First-principles data

| formula | space group | theory | result |
|---|---|---|---|
| Y8AsP3Se4 | R-3m | r²SCAN | resistivity times mean free path along worst axis 27.5 ×10⁻¹⁶ Ω m² |
| In4Ga4Sn | I4/mmm | r²SCAN | resistivity times mean free path along worst axis 8.45 ×10⁻¹⁶ Ω m² |
| SrMgNiGe2 | I-4m2 | r²SCAN | resistivity times mean free path along worst axis 16.6 ×10⁻¹⁶ Ω m² |
| Fe2Co | P-3m1 | r²SCAN | resistivity times mean free path along worst axis 11.2 ×10⁻¹⁶ Ω m²; spin polarisation of current 79 % |
| Ti6AuGa5 | Immm | r²SCAN | resistivity times mean free path along worst axis 32.6 ×10⁻¹⁶ Ω m² |
| Y2PdGa2 | C2/m | r²SCAN | resistivity times mean free path along worst axis 54.3 ×10⁻¹⁶ Ω m² |
| Mg2MnCr3S8 | R-3m | r²SCAN | resistivity times mean free path along worst axis 97.3 ×10⁻¹⁶ Ω m²; spin polarisation of current 100 % |
| Zr2S3 | P-31c | r²SCAN | resistivity times mean free path along worst axis 86.7 ×10⁻¹⁶ Ω m² |
| La3MgNi8 | R3m | r²SCAN | resistivity times mean free path along worst axis 55.0 ×10⁻¹⁶ Ω m² |
| VNiGa2 | P4/mmm | r²SCAN | resistivity times mean free path along worst axis 22.9 ×10⁻¹⁶ Ω m² |
| Sc3Cu2Au | P-3m1 | r²SCAN | resistivity times mean free path along worst axis 13.1 ×10⁻¹⁶ Ω m² |
| Mg6PdIn | P4/mmm | r²SCAN | resistivity times mean free path along worst axis 14.2 ×10⁻¹⁶ Ω m² |
| Ca2RhGa12 | P4/mmm | r²SCAN | resistivity times mean free path along worst axis 58.8 ×10⁻¹⁶ Ω m² |
| Ba2Pt6SiP | R-3m | r²SCAN | resistivity times mean free path along worst axis 50.0 ×10⁻¹⁶ Ω m² |
| Zn11GaSn | C2/m | r²SCAN | resistivity times mean free path along worst axis 12.7 ×10⁻¹⁶ Ω m² |
| Ca2Pd3Al9 | C2/c | r²SCAN | resistivity times mean free path along worst axis 67.5 ×10⁻¹⁶ Ω m² |
| NbRhPt | Cmcm | r²SCAN | resistivity times mean free path along worst axis 16.6 ×10⁻¹⁶ Ω m² |
| Bi4AuTe7 | P-3m1 | r2SCAN+rVV10 | resistivity times mean free path along worst axis 105 ×10⁻¹⁶ Ω m² |
| La3AgN | Pnma | r2SCAN+rVV10 | resistivity times mean free path along worst axis 41.3 ×10⁻¹⁶ Ω m² |
| HfTi2Fe3 | P4/mmm | r²SCAN | resistivity times mean free path along worst axis 41.4 ×10⁻¹⁶ Ω m² |
| Y3InS | Cmcm | r2SCAN+rVV10 | resistivity times mean free path along worst axis 155 ×10⁻¹⁶ Ω m² |
| Y4ScRh5 | P4/mmm | r²SCAN | resistivity times mean free path along worst axis 17.2 ×10⁻¹⁶ Ω m² |
| Mn2WSi | P4/mmm | r²SCAN | resistivity times mean free path along worst axis 25.9 ×10⁻¹⁶ Ω m² |
| LaYFe2Si4 | Pm | r²SCAN | resistivity times mean free path along worst axis 51.3 ×10⁻¹⁶ Ω m² |